Calculated properties

## 4H-SiC [P63mc], Fe on Si's site, 4H polytype, hexagonal (h) Si site, neutral, 1e20 defects/cm³, averaged over directions
HSE06 (partly with r²SCAN force constants) + T-matrix and Boltzmann transport results
remark: the same calculation in r2SCAN missed its lab check; from a small supercell, whose images affect the defect strongly
lattice thermal conductivity at 300 K with defect scattering from the mass difference only: 304 W/m·K
lattice thermal conductivity at 300 K with defect scattering from force-constant changes only: 401 W/m·K